We ran DFT (PBE) on GaIn3O6 (R3) and found that its lattice constant a is 5.455 Å, its c-axis lattice parameter is 14.45 Å, its ρ is 6.827 g/cm3 and its mean NN distance is 2.077 Å.